Calculated properties

compound	space group	system	method	remark	result	experiment
cubic boron arsenide	F-43m	-1.5% (001) biaxial strain	LDA	-	harmonic average of the effective mass of holes over crystal directions 0.238 m0; strain energy per atom 6.240 meV per atom; mean biaxial stress (tension positive) -5.160 GPa	-
zinc-blende InP	F-43m	at 1.5 GPa	GLLB-SC	-	harmonic average of the effective mass of holes over crystal directions 0.190 m0	InP (F-43m) at ambient pressure: hole mass = 0.64 m_e (weighted average)
half-Heusler HfPtGe	-	ε_[001] = +0.8%, uniaxial	GGA-PBE	-	harmonic average of the effective mass of holes over crystal directions 0.319 m0	-
AlIn3N4	P-43m	-	MS2	doubtful	harmonic average of the effective mass of holes over crystal directions 0.948 m0	-
AlB2N3	Cmc21	-	GGA-PBEsol	-	harmonic average of the effective mass of holes over crystal directions 0.686 m0; Voigt–Reuss–Hill shear modulus 217.8 GPa; aggregate Young's modulus Y (VRH) 528.6 GPa; frequency of the highest optical mode at Γ in the computed cell 996.1 cm⁻¹; enthalpy of mixing ΔH_mix from the P63mc end members AlN and BN 150.2 meV per atom; Hill-averaged Poisson ratio 0.213	-
O3-NaScO2	R-3m	+1% (0001) biaxial strain	GGA-PBEsol	-	harmonic average of the effective mass of holes over crystal directions 0.969 m0; strain energy per atom 2.165 meV per atom; mean biaxial stress (tension positive) 3.181 GPa	-
NaLi5Sb2	P3m1	-	GGA-PBE	-	harmonic average of the effective mass of holes over crystal directions 0.414 m0; Voigt–Reuss–Hill shear modulus 19.84 GPa; aggregate Young's modulus Y (VRH) 47.60 GPa; frequency of the highest optical mode at Γ in the computed cell 376.1 cm⁻¹; enthalpy of mixing ΔH_mix from the P63/mmc end members Na3Sb and Li3Sb 17.03 meV per atom; Hill-averaged Poisson ratio 0.200	-
diamond (carbon)	-	ε_[001] = +0.8%, uniaxial	GGA-PBE	-	harmonic average of the effective mass of holes over crystal directions 0.344 m0	C (diamond, Fd-3m): hole mass = 1.1 m_e (single crystal, 1e+16 carriers per cm³, 300 K, type IIb, p-type, optical)
famatinite-type InGa3P4	-	in the InAl3P4 lattice	LDA	-	harmonic average of the effective mass of holes over crystal directions 0.199 m0	-
Ga2AlN3	P3m1	-	AM05	-	harmonic average of the effective mass of holes over crystal directions 0.472 m0	-
chalcopyrite lithium gallium telluride	-	pressurized to 2 GPa	optB88-vdW	-	harmonic average of the effective mass of holes over crystal directions 0.313 m0	-
MgGeN2 (magnesium germanium nitride)	R3m	-	r²SCAN	doubtful	harmonic average of the effective mass of holes over crystal directions 0.540 m0	-
MgZnO2	P3m1	+4.5% uniaxial strain along [0001]	GGA-PBEsol	doubtful	harmonic average of the effective mass of holes over crystal directions 0.750 m0	-
ZnSiN2	P3m1	at 4.5 GPa	GGA-PBEsol	-	harmonic average of the effective mass of holes over crystal directions 0.658 m0	-
MgZnSe2	P3m1	-	GGA-PBE	-	harmonic average of the effective mass of holes over crystal directions 0.345 m0	-
Ga3AlSb4	P-43m	-	GGA-PBEsol	doubtful: the gap is so narrow that the bands may be inverted	harmonic average of the effective mass of holes over crystal directions 0.051 m0	-
InAlN2	R3m	-	LAK	-	harmonic average of the effective mass of holes over crystal directions 0.502 m0	-
SrGaSiH	P3m1	+1% (0001) biaxial strain	r2SCAN+D3(BJ)	-	harmonic average of the effective mass of holes over crystal directions 0.743 m0; strain energy per atom 1.759 meV per atom; mean biaxial stress (tension positive) 1.746 GPa	-
α-LiFeO2-type lithium indium oxide	-	-	GGA-PBE	-	harmonic average of the effective mass of holes over crystal directions 1.055 m0	-
Cs2GeCl6	Fm-3m	-	r2SCAN+rVV10	doubtful	harmonic average of the effective mass of holes over crystal directions 1.805 m0	-
SnSiO4	I41/amd	-	GLLB-SC	-	harmonic average of the effective mass of holes over crystal directions 3.265 m0	-
HgZnS2	P63mc	-	revTPSS	-	harmonic average of the effective mass of holes over crystal directions 0.228 m0	-
zinc-blende beryllium sulfide	-	-	r2SCAN+D3(BJ)	-	harmonic average of the effective mass of holes over crystal directions 0.464 m0	-
2H-zinc selenide	-	pressurized to 0.5 GPa	GGA-PBEsol	-	harmonic average of the effective mass of holes over crystal directions 0.260 m0	ZnSe (zincblende, F-43m) at ambient pressure: hole mass = 0.6 m_e
cristobalite-type BPO4	I-4	at 3 GPa	mBJ	doubtful	harmonic average of the effective mass of holes over crystal directions 4.667 m0	-
InBN2	P-4m2	-	GGA-PBE	-	harmonic average of the effective mass of holes over crystal directions 0.308 m0	-
ScY2GaN4	R-3m	-	AM05	-	harmonic average of the effective mass of holes over crystal directions 0.556 m0	-
defect chalcopyrite HgGa2S4	I-4	-	r²SCAN	-	harmonic average of the effective mass of holes over crystal directions 0.433 m0	-
CdGeP2 (cadmium germanium phosphide)	I-42d	in the ZnGeP2 lattice	GGA-PBEsol	-	harmonic average of the effective mass of holes over crystal directions 0.206 m0	-
rock-salt zinc oxide	Fm-3m	pressurized to 12 GPa	LDA	-	harmonic average of the effective mass of holes over crystal directions 0.722 m0; Voigt–Reuss–Hill shear modulus 89.90 GPa; aggregate Young's modulus Y (VRH) 242.1 GPa; elastic modulus C11 384.0 GPa; elastic modulus C12 201.7 GPa	ZnO (P63mc) at ambient pressure: hole mass = 0.59 m_e (overall value), Young's modulus = 127 GPa; ZnO (wurtzite, P63mc) at ambient pressure: shear modulus = 46 GPa (Voigt average from measured single-crystal stiffnesses)
InAl2Sb3	P3m1	-	LAK	-	harmonic average of the effective mass of holes over crystal directions 0.149 m0	-
β-silicon carbide	-	-	LDA	-	harmonic average of the effective mass of holes over crystal directions 0.505 m0	hole mass = 0.45 m_e (3C)